Computed values

| Formula | Symmetry | Theory | Net moment [μB per atom] |
|---|---|---|---|
| Li5Mn3F12 | P-1 | r2SCAN+U | 0.00 |